Calculated properties

- monoclinic Co2Cu5Ni5 in C2/m: r²SCAN calculated density 9.209 g cm⁻³, mean NN distance 2.458 angstrom, lattice parameter a 10.61 angstrom, b lattice parameter 3.450 angstrom, c-axis lattice parameter 8.017 angstrom, lattice parameter β (conventional cell) 116.3 °